{"compound": "As2 S1 Ti5", "space_group": "Pbam", "system": "S-site Se (Se_S), 1 in every 4 substituted", "method": "BEEF-vdW", "remark": "doubtful: it includes the strain energy of another functional's geometry", "substitution energy [eV]": 1.2}
{"compound": "Ag4 Al3", "space_group": "R3", "system": "neutral Ag antisite on the Al site (Ag_Al), Ag-rich environment, 28 atoms per supercell", "method": "DFT-r2SCAN", "formation energy [eV]": -0.3}
{"compound": "Ba3 Cl2 O5 W1", "space_group": "P2₁/m", "system": "neutral missing W atom (v_W), calculated in a cell of 44 atoms", "method": "DFT-HSE06", "calculated widest gap near the Fermi level [eV]": 2.466, "calculated gap between filled and empty levels [eV]": 1.413, "net spin moment of the cell [μB]": 2, "largest spin moment on one atom [μB]": 0.513}
{"compound": "Be1 Hg1 S2", "space_group": "Pna2₁", "system": "(100) facet, film thickness 6.4 Å", "method": "HSE12s", "electron affinity [eV]": 3.7}
{"compound": "Cd1 Se2 Te3 Zn4", "space_group": "Cm", "system": "Te-site Bi (Bi_Te) (next to 3 Cd and 1 Zn), 1 in every 9 substituted", "method": "DFT-HSE06", "remark": "doubtful", "net spin moment of the cell [μB]": 0.000, "largest spin moment on one atom [μB]": 0.000}
{"compound": "Ni2 Pt1 Ru1", "space_group": "P4/mmm", "system": "(110) facet, film thickness 9.3 Å", "method": "PET-OMat-S (machine-learned potential)", "surface energy [J/m2]": 2.3}
{"compound": "Hf5 Mn4 Ru1", "space_group": "P4/mmm", "system": "(110) facet, film thickness 4.4 Å", "method": "DFT-PBEsol", "work function [eV]": 4.0}
{"compound": "Au4 Cu5 Ni1", "space_group": "P4/mmm", "system": "(101) facet, film thickness 11.0 Å", "method": "r2SCAN+rVV10", "work function [eV]": 4.9}
{"compound": "NbV6Mo2", "space_group": "C2/m", "system": "(001) surface, 8.7 Å film", "method": "GAM", "work function [eV]": 3.6}
{"compound": "Cu2 Pd1 Y3", "space_group": "P4/mmm", "system": "neutral missing Y atom (v_Y) (next to 4 Cu and 4 Pd), supercell size: 24 atoms, reference: pure elements", "method": "DFT-PBEsol", "remark": "doubtful", "formation energy [eV]": 2.3}
{"compound": "CoTi2Si2", "space_group": "P4/mbm", "system": "(100) surface, 11.8 Å film", "method": "MVS", "density of states within about 0.2 eV of the Fermi level [states/eV per atom]": 0.483}
{"compound": "alpha-titanium aluminum carbide 312", "system": "Al-site Au (Au_Al), 1 in every 8 substituted", "method": "vdW-DF3-opt1", "density of states within about 0.4 eV of the Fermi level [states/eV per atom]": 0.374}
{"compound": "Hf3Ti2C2N3", "space_group": "R-3m", "system": "neutral N vacancy (next to 6 Hf), 40-atom cell, from the pure elements", "method": "GAM", "remark": "doubtful: it includes the strain energy of another functional's geometry", "formation energy [eV]": 1.7}
{"compound": "C1 Cr1 Ge1 Mn2", "space_group": "I4/mcm", "system": "(100) facet, film thickness 10.4 Å", "method": "DFT-PBEsol", "surface energy [J/m2]": 2.4}
{"compound": "Ba2 Br1 C1 I1 N2", "space_group": "Cm", "method": "DD-r2SCANH", "calculated widest gap near the Fermi level [eV]": 6.313, "calculated gap between filled and empty levels [eV]": 6.313}
{"compound": "Cu1 Sr2", "space_group": "I4/mcm", "method": "DFT-HSE06", "density of states within about 0.4 eV of the Fermi level [states/eV per atom]": 0.676}